{"compound": "Ba2 Hf1 O6 Zr1", "space_group": "P4/mmm", "system": "at a pressure of 8 GPa", "method": "DFT (PBEsol)", "volume [Å³/atom]": 14}
{"compound": "Mg8 S5 Se3", "space_group": "P3m1", "method": "DFT (PBEsol)", "volume [Å³/atom]": 24}
{"compound": "FeSi", "space_group": "Fm-3m", "method": "DFT (PBE)", "remark": "not the ground state", "volume [Å³/atom]": 13}
{"compound": "Ni2PdIn3", "space_group": "Cmmm", "system": "at 12 GPa", "method": "r2SCAN meta-GGA", "volume [Å³/atom]": 17}